La2RuAgC (P4/mmm), Mg substituting for Ag, 1 in 6 by HSE06 hybrid DFT → substitutional energy 0.35 eV
ScNi5Al4 (P4/mmm), silver substitutional on nickel (14-fold site), substitution level 1/20 by r2SCAN meta-GGA → substitutional energy 1.70 eV
Zr3Ta2C5 (C2/m), hafnium substitutional on tantalum, substitution level 1/6 by PET-OMat-S (machine-learned potential) → substitutional energy -0.61 eV
Zr10FeSb5 (C2), scandium substitutional on zirconium (6-fold site), substitution level 1/20 by optPBE-vdW (remark: doubtful: it includes the strain energy of another functional's geometry) → substitutional energy -0.10 eV
ordered In0.75Ga0.25P (R3m), selenium substitutional on phosphorus (site 4 of 8), substitution level 1/24 by r2SCAN meta-GGA → substitutional energy 0.41 eV
chalcopyrite CuAlTe2, iron substitutional on copper, substitution level 1/8 by DFT (PBEsol) → substitutional energy 1.33 eV
lonsdaleite Ge, bismuth at a substitutional site, substitution level 1/48 by r2SCAN meta-GGA (remark: doubtful) → substitutional energy 1.29 eV
ordered In0.5Ga0.375Al0.125Sb (Pm), mercury substitutional on gallium (site 1 of 3), substitution level 1/6 by r2SCAN+D3(BJ)+SOC (remark: doubtful: it includes the strain energy of another functional's geometry) → substitutional energy 0.67 eV
La2Ru3Co (R-3m), barium substitutional on lanthanum, substitution level 1/8 by PET-OMat-S (machine-learned potential) → substitutional energy 2.11 eV
Ta2Zn3Al3 (Pmmm), Ag substituting for Zn (next to 4 Al, 4 Ta and 4 Zn), 1 in 12 by rev-vdW-DF2 (remark: doubtful: it includes the strain energy of another functional's geometry) → substitutional energy 0.17 eV
GeSi7 (P2/c), P substituting for Ge, 1 in 4 by DFT (PBEsol) → substitutional energy 0.12 eV
ordered Cd0.125Zn0.875Te (Cm), copper substitutional on zinc (site 6 of 7), substitution level 1/21 by optPBE-vdW (remark: doubtful: it includes the strain energy of another functional's geometry) → substitutional energy 1.14 eV